When gaseous SiH3Cl (10 Pa in 100 Pa of N2) is calculated with unimolecular rate theory on ωB97M(2)//PBE0-D3(BJ) (remark: the same calculation in ωB97M-V missed its lab check on main-group rates), the log10 of the total one-step unimolecular decomposition rate in s⁻¹ (100 °C) is -25.2, the log10 of the total one-step unimolecular decomposition rate in s⁻¹ (200 °C) is -17.2, the log10 of the total one-step unimolecular decomposition rate in s⁻¹ (300 °C) is -12.1, the log10 of the total one-step unimolecular decomposition rate in s⁻¹ (400 °C) is -8.5 and the temperature at which the total one-step unimolecular decomposition rate reaches 0.01 s⁻¹ is 725 °C.

When gaseous PtO2 (N2 bath gas at 100 Pa, reactant at 10 Pa) is calculated with unimolecular rate theory on ωB97M-V//PBE0-D3(BJ) (remark: this method missed its lab check on main-group rates; unsure, as CCSD(T) disagrees; spin-contaminated), the log10 of the total one-step unimolecular decomposition rate in s⁻¹ (100 °C) is -36.3, the log10 of the total one-step unimolecular decomposition rate in s⁻¹ (200 °C) is -26.5, the log10 of the total one-step unimolecular decomposition rate in s⁻¹ (300 °C) is -20.1 and the log10 of the total one-step unimolecular decomposition rate in s⁻¹ (400 °C) is -15.6.